First-principles data

Calculations on the reaction O-SiH3* + NH3 → O-SiH2(NH2)* + H2 (co-reactant's ligand exchange; following O-H* + SiH3(NiPr2) → O-SiH3* + HNiPr2; the grafted Si is bonded to one O of the surface) on α-cristobalite SiO2(101) with 4.9 single silanols per nm² (1.63 nm² cell) with RPBE//r2SCAN+rVV10 (remark: r2SCAN+rVV10 missed its lab check on barriers; a higher saddle may lie on the way) yield an energy barrier measured from the adsorbed state of 1.45 eV, an ETS relative to separated reactants of 1.05 eV and an Ea,rev (from adsorbed products) of 1.64 eV.

With DFT (PBEsol), we obtain for V3B2 in P4/mbm (remark: not checked against measurements) a square of the intraband plasma energy along the a axis of 13.8 eV² and a square of the intraband plasma energy along the c axis of 23.1 eV².

Calculations on Hf on Al's site in zinc-blende AlAs in F-43m (charge +1, no free-carrier scattering, 1e20 defects/cm³) with HSE06 (partly with r2SCAN force constants) + T-matrix and Boltzmann transport (remark: the same calculation in r2SCAN missed its lab check on dopants that give free carriers; the defect's scattering is probably a little low) yield a κ_lat(200 K) of 36.3 W/(m K), a κ_lat(400 K) of 22.9 W/(m K) and a κ_lat(600 K) of 17.1 W/(m K).

Calculations on H(N) in aluminium nitride (charge -1, 1 unpaired electron, H relaxed off the site, like an interstitial beside a vacancy, no free-carrier scattering, 1e20 defects/cm³) with HSE06 (partly with r2SCAN force constants) + T-matrix and Boltzmann transport (remark: the same calculation in r2SCAN missed its lab check on dopants that give free carriers; leaves out scattering by the defect's spin or reorientation; the change in the bonds probably reaches beyond the atoms calculated; from a small supercell, whose images affect the defect strongly; rough, as a distortion around the defect is nearly unstable) yield a ⟨τph-def⁻¹⟩ at 2 THz (mass difference only) of 0.025 ns⁻¹, a ⟨τph-def⁻¹⟩ at 3 THz (mass difference only) of 0.12 ns⁻¹, a ⟨τph-def⁻¹⟩ at 4 THz (mass difference only) of 0.35 ns⁻¹, a ⟨τph-def⁻¹⟩ at 6 THz (mass difference only) of 1.6 ns⁻¹, a ⟨τph-def⁻¹⟩ at 8 THz (mass difference only) of 7.4 ns⁻¹ and a ⟨τph-def⁻¹⟩ at 12 THz (mass difference only) of 5.7 ns⁻¹.

Calculations on a single Mg-for-Ni substitution (site depth 3.8 Å) in Ni-terminated δ-Ni2Si(100) (axes b < a < c) with r2SCAN+rVV10 on rescaled rev-vdW-DF2 geometries (remark: the same calculation in rev-vdW-DF2 missed its lab check on pure metals; the clean slab may be magnetic) yield a substitution energy of Mg for Ni relative to solid Mg and ferromagnetic bulk Ni of 1.65 eV.

Calculations on Al(Me-amd)(CH3) adsorbed on Co(0001) (Me-amd: N,N'-dimethylacetamidinate) with rev-vdW-DF2 yield a minimum bond length from adsorbed-species aluminum to surface cobalt of 2.32 Å, a minimum bond length from adsorbed-species nitrogen to surface cobalt of 2.28 Å, a r_max(Al–C), adsorbate-internal bonds of 2.42 Å, an adsorbate Al–N bond length of 2.02 Å, a r_max(C–N), adsorbate-internal bonds of 1.46 Å and a carbon–carbon bond length in the adsorbate of 1.49 Å.

With DFT (r2SCAN), we obtain for H at the interface of a Σ13 (320)[001] symmetric tilt bicrystal of fcc Cu (interstitial, 4.34 solute atoms per nm²) a nearest-neighbor H-Cu distance (shortest) of 1.80 Å, a Bader-analysis charge state of the hydrogen solute (negative = electrons gained) of -0.29 e and an extra boundary-normal displacement of the grains compared with the clean boundary (positive = expansion) of 0.07 Å.

With DFT (r2SCAN), we obtain for a Zn atom (bonded to 4 O; 3.90 Å from the defect) at an O vacancy (charge 0; the missing O was bonded to 1 Ga and 3 Zn; nearest metals Ga at 1.4 Å, Zn at 1.7 Å, Zn at 2.0 Å, Zn at 2.2 Å and In at 2.9 Å) in amorphous multicomponent oxide with In, Ga and Zn cations in a mole ratio of 1:1:2 (remark: such values missed their lab check; a learned potential made the glass; the sign means little, as η is near 1) an electric quadrupole interaction constant C_Q(⁶⁷Zn) of -20.5 MHz and an asymmetry parameter of the nuclear quadrupole interaction of 0.93.

Calculations on bis(diethylamino)silane adsorbed on a full inhibitor layer of butanethiol (bound by BuSH → C4H9* + S* + ½ H2; 2.7 per nm²) on bare tungsten(110) (1.48 nm² cell, gas at 10 Pa) with transition-state theory on rev-vdW-DF2//r2SCAN+rVV10 (remark: not checked against measurements; with estimated vibrations) yield a log₁₀ of the equilibrium fractional surface coverage of the undissociated molecule at 250 °C, reactions excluded of -7.7.

Calculations on the reaction Al(N(CH3)2)2(CH3)* → Al(N(CH3)2)2* + CH3* on Al-terminated Al3Ta(110) with harmonic transition-state theory on r2SCAN+rVV10//rev-vdW-DF2 (remark: the same calculation in rev-vdW-DF2 missed its lab check on barriers) yield a decadic logarithm of the forward rate coefficient in s⁻¹ at 200 °C of 1.3, a decadic logarithm of the forward rate coefficient in s⁻¹ at 300 °C of 3.4, a decadic logarithm of the forward rate coefficient in s⁻¹ at 400 °C of 4.9, a 300 °C reverse rate constant per site at unit coverages, log10(k/s⁻¹) of 8.1 and a log10 γ at 300 °C, γ = reaction probability per gas-surface collision of 0.0.

Calculations on the reaction SiC* → C* + Si* on Co/Si-terminated CoSi(100) with harmonic transition-state theory on optB88-vdW//rev-vdW-DF2 (remark: the same calculation in rev-vdW-DF2 missed its lab check on barriers; the surface itself rearranges) yield a 300 °C reverse rate constant per site at unit coverages, log10(k/s⁻¹) of 9.6.

Calculations on the reaction Al* + 3 F* + 3 HCl(g) → Al vacancy + AlCl3(g) + 3 HF(g) at a top Al atom (originally bonded to 2 O and 2 F) on amorphous Al2O3 with 7.2 F per nm² (1.11 nm² cell) with HSE06-D3(BJ)//r2SCAN+rVV10 (remark: r2SCAN+rVV10 missed its lab check on which materials etch; one patch of a glass that a learned potential made; the surface is metastable, as it has a lower form) yield a net reaction energy per atom removed of 3.68 eV.

Calculations on N(i) in cubic ordered In0.75Al0.25As in P-43m, no. 215 (an ordered alloy, with the pure elements as reservoirs) with hybrid DFT (HSE06) (remark: a lower state may be missing; not checked against measurements) yield a formation energy with the Fermi level at midgap of 2.66 eV, a most stable charge state with the Fermi level at midgap of 0.00 e, a formation energy at the VBM for charge state +1 of 2.36 eV, a formation energy at the VBM for charge state 0 of 2.66 eV and a formation energy at the VBM for charge state -1 of 3.66 eV.

With RPBE//rev-vdW-DF2, we obtain for the reaction Al(CH3)3* → Al(CH3)2* + CH3* on Mo(110) precovered with 10.7 F per nm² (1.12 nm² cell) (remark: the layer rearranges into a higher form than its reference, and a lower one may exist; the layer has a lower arrangement that the search missed; the saddle has no imaginary mode on a rigid slab) a reaction barrier measured from the adsorbed reactant of 0.24 eV.

With hybrid DFT (HSE06), we obtain for N on O's site next to Si on Ga's site in InGaZnO4 in P2/m (Ga and Zn ordered in rows, charge +1, spin 1/2, on the O site with 2 Ga and 2 Zn at a mean 2.03 Å, about C1 symmetry, nucleus: Zn with 4 O at 1.94 to 1.98 Å, 2.59 Å from the atom with the most spin) a ⁶⁷Zn electric quadrupole coupling e²qQ/h of -6.70 MHz, a nuclear quadrupole coupling asymmetry η of 0.71, a net unpaired spin inside the atomic Voronoi polyhedron of 0.010 electrons, a site-projected net spin of s character (PAW sphere) of -0.003 electrons, a p-projected spin magnetization within the atom's PAW sphere of -0.003 electrons and a d-projected spin magnetization within the atom's PAW sphere of 0.012 electrons.

Calculations on [Mn(NH3)(H2O)6]²⁺(aq) (pentagonal bipyramidal, sextet) with B3LYP-D4/C-PCM with no outer waters yield a bond length r(O-H) at the H bearing the most positive charge of 0.971 Å, a ZPVE of 475.9 kJ mol⁻¹ and a coordination number of Mn of 7.